First-principles data

Q: What does rev-vdW-DF2 give for the bond scission of adsorbed CH₃CH₂CH₂CH₂ that gives CH₃CH₂CH₂CH* and H* on ruthenium (10-11)?
A: The TS C···H distance (bond cleavage) is 1.58 angstrom, the absolute value of the transition-state imaginary frequency, frozen slab is 824 cm⁻¹, the net Bader charge on the adsorbate in the activated complex is -0.35 e and the ZPE correction to the forward barrier is -0.11 eV.

Q: What does rev-vdW-DF2 give for CH₂CHCCH₂* + O* → CH₂CHCCH* + OH* on Mo(110) (remark: a lower path, on which other bonds change too, may exist)?
A: The TS C···H distance (bond cleavage) is 1.54 angstrom, the transition-state H–O distance for the bond being formed is 1.26 angstrom, the absolute value of the transition-state imaginary frequency, frozen slab is 1499 cm⁻¹, the net Bader charge on the adsorbate in the activated complex is -2.42 e and the ZPE correction to the forward barrier is -0.16 eV.

Q: What does rev-vdW-DF2 give for CH₃C(O)O* + O* → CH₂C(O)O* + OH* on Ir(211)?
A: The TS C···H distance (bond cleavage) is 1.59 angstrom, the transition-state H–O distance for the bond being formed is 1.13 angstrom, the absolute value of the transition-state imaginary frequency, frozen slab is 790 cm⁻¹, the net Bader charge on the adsorbate in the activated complex is -1.28 e and the ZPE correction to the forward barrier is -0.15 eV.